gaseous MoCl2(PMe3), name: dichloro(trimethylphosphine)molybdenum by r2SCAN-D4//ωB97X-D3(BJ) (remark: not checked against measurements) -> vertical ionization energy 7.13 eV, adiabatic ionisation energy 6.66 eV, E(neutral) − E(anion) with both at the neutral equilibrium geometry 0.57 eV
SH⁻ formation from Al(SH)2 by gas-phase DEA with loss of neutral Al(SH) by PBE0-D3(BJ)//ωB97X-D3(BJ) (remark: not checked against measurements) -> thermodynamic threshold (T = 0 K) 0.23 eV
Pd + Os system (two neutral atoms in free space), in the lowest electronic state located by scalar-relativistic r2SCAN -> energy gap between the two lowest electronic configurations found at 1.5 Å 0.44 eV, energy gap between the two lowest electronic configurations found at 1.6 Å 0.05 eV, energy gap between the two lowest electronic configurations found at 1.8 Å 0.71 eV, energy gap between the two lowest electronic configurations found at 2 Å 0.70 eV, energy gap between the two lowest electronic configurations found at 2.2 Å 0.46 eV
wurtzite GaN (space group P63mc), Ag on Ga's site, in its lowest form at each charge by DD-r2SCAN (remark: not checked against measurements) -> lowest eigenvalue of the elastic dipole tensor in charge state -2, with the Fermi level at the VBM (positive for lattice expansion) 10.7 eV, middle eigenvalue of the elastic dipole tensor, charge state -2, EF at the valence band maximum (positive for lattice expansion) 10.7 eV, P_max(q = -2, EF = E_VBM), largest eigenvalue of the elastic dipole tensor (positive = expansion) 16.6 eV
4H-SiC(0001) surface with each topmost Si atom terminated by one H atom, etch step (*C)3SiH + F2(g) → (*C)2SiHF + *CF (F2 breaking the Si-C back bond), in-plane cell area of 0.98 nm² by r2SCAN+rVV10 (remark: a ligand bridges two atoms, which the equation doesn't show; on the hexagonally stacked one of this polytype's two terraces) -> vibrational zero-point correction to the product energy with respect to the infinitely separated reactants 0.10 eV
methylated a-SiO2 representing SiOCH, with surface densities of 2.8 nm⁻² for Si-CH3 and 1.4 nm⁻² for OH, reaction [C4H9O3P]H* + RuCp2 → [C4H9O3P]Ru(C5H5)* + CpH (RuCp2 = bis(cyclopentadienyl)ruthenium) at a full inhibitor layer of butylphosphonic acid (bound by BuPO3H2 + OH* → PC4H10O3* + H2O; 0.7 per nm²), supercell area of 1.45 nm² by optB88-vdW//r2SCAN+rVV10 (remark: not checked against measurements; one patch of a glass that a learned potential made; the slab may have a lower form) -> transition-state energy relative to the separated reactants 1.15 eV, activation barrier from the adsorbed state 2.08 eV, energy of the adsorbed products relative to the separated reactants 0.18 eV, reaction energy from the separated reactants to the separated products 1.49 eV
an isolated pair of neutral Be atoms, lowest electronic state found, head-on collision, by centre-of-mass energy by scalar-relativistic r2SCAN (remark: not checked against measurements) -> minimum interatomic separation R_min in a collision at 1000 eV 0.1265 Å, minimum interatomic separation R_min in a collision at 3000 eV 0.0567 Å
amorphous Si3N4 with 4.3×10¹⁴ cm⁻² NH2 and 4.3×10¹⁴ cm⁻² NH, HfCl4 adsorbed on a full inhibitor layer of 2,2,6,6-tetramethyl-3,5-heptanedione (enol) (bound by Hthd + NH2* → C11H19O2* + NH3; 1.7 per nm²), less one molecule per cell,, supercell area of 1.16 nm² by transition-state theory on optB88-vdW//r2SCAN+rVV10 (remark: not checked against measurements; one patch of a glass that a learned potential made; the reference layer relaxed to a lower form; the slab has a lower form; with estimated vibrations) -> Arrhenius desorption activation energy of the intact molecule at 250 °C 1.98 eV, log10 of the molecular desorption rate constant in s⁻¹ at 150 °C -5.6, log10 of the molecular desorption rate constant in s⁻¹ at 250 °C -1.1, log10 of the molecular desorption rate constant in s⁻¹ at 350 °C 2.0
N2H4 on clean Si(100)-p(2×2) with buckled dimers, coverage 0.85 per nm², reacted: split into 2 × NH2 (on Si), 1 N-N bond opened by rev-vdW-DF2//r2SCAN+rVV10 (remark: the same calculation in r2SCAN+rVV10 missed its lab check; other products may be lower) -> energy change on reactive adsorption of the gas-phase molecule (negative if exothermic) -4.25 eV
Ta2Si (space group I4/mcm, no. 140), Ta_Si defect by RPBE + dilute-defect thermodynamics with r2SCAN vibrations (remark: not checked against measurements) -> log10 of the equilibrium defect concentration per lattice site at 400 °C in the stoichiometric crystal -22.6, log10 ceq (per lattice site) at 400 °C, Si-rich by 0.2 at.% -36.7, log10 ceq (per lattice site) at 400 °C, Ta-rich by 0.2 at.% -2.8
the aqueous cleavage of the Ga-O bond of Ga(OH)2(H2O)-OGa(OH)2(H2O) (a cluster model of Ga2O3) by HBr, 3 further explicit waters, etchant at 1 mol/L, its parts already together, a path on which the metal first binds the new group by r2SCAN-D4/SMD//B3LYP-D4 (remark: this method missed its lab check; in ωB97M-V/SMD it lies below a neighboring minimum, so is no barrier from that side; includes the metal's uptake of water; the metal may hold too few waters; forms with a further bridge, which can be much lower, were left out) -> ΔG_TS1 relative to the sum of the isolated reactants (Ga–Br bond making, T = 25 °C) -20.9 kJ mol⁻¹
amorphous HfO2 with 6.7 OH per nm², reaction C6H5S* + H2O → PhSH + OH* at a full inhibitor layer of benzenethiol (bound by PhSH + OH* → C6H5S* + H2O; 4.2 per nm²), 1.19 nm² cell by HSE06-D3(BJ)//r2SCAN+rVV10 (remark: r2SCAN+rVV10 missed its lab check on layers' densities and losses; a higher saddle may lie on the way; an unconfirmed saddle; one patch of a glass that a learned potential made; the top comes before the co-reactant splits) -> activation barrier from the adsorbed state 1.29 eV, transition-state energy relative to the separated reactants 0.30 eV